Calculated properties

We ran LAK on r2SCAN geometries on an O atom (bonded to 3 In; 3.15 Å from the defect) at interstitial H (charge +1; as a hydroxyl; nearest metals In at 2.6 Å, Zn at 2.6 Å, In at 2.6 Å, In at 2.6 Å and In at 2.7 Å) in a-In–Ga–Zn–O with cation ratio In:Ga:Zn = 5:1:3 (remark: such values missed their lab check; a learned potential made the glass) and found that its quadrupole coupling C_Q of ¹⁷O is -2.42 MHz.
We ran r2SCAN on r2SCAN+rVV10 geometries on a Cl atom (in Cl2Si2; bonded to Si; one of 2 alike) of reacted Si2Cl6 (split into Cl2Si2 (on Si and Ti), 3 × Cl (on Ti) and Cl (on Si and Ti)) on bare C54-phase TiSi2(001) (coverage 0.64 × 10¹⁴ cm⁻²) (remark: the thin slab distorts; the surface is metastable, as it has a lower form; other products may be lower) and found that its Bader charge of Cl (ground state) is -0.73 e, its Bader charge of Cl (with the core hole, counting its charge) is -0.06 e, its adsorbate's gain of Bader electrons with the core hole (which overstates the charge transfer) is 0.86 and its range of the initial-state Cl 2p3/2 shifts over the like atoms (highest less lowest) is 0.09 eV.